Simulation summary

Q: What does r2SCAN+rVV10 give for the band of the symmetric C-H stretch of CH3 bonded to Si (3 modes per cell) at the reacting site after the step O-H* + SiMe3(NMe2) → O-SiMe3* + HNMe2 on hydroxylated m-ZrO₂(-111) (4.5 μ-OH per nm²) (1.3 nm² cell) (remark: not checked against measurements; the product may have lower forms)?
A: The absolute IR intensity A per cell (E-field perpendicular to the surface) is 1.5 km/mol.